gas-phase ion-pair formation e⁻ + SiH3(NsBu2) → SiH2(NsBu2)⁺ + H⁻ + e⁻ | r2SCAN-D4//ωB97X-D3(BJ) (remark: not checked against measurements) | thermodynamic threshold energy at 0 K 8.92 eV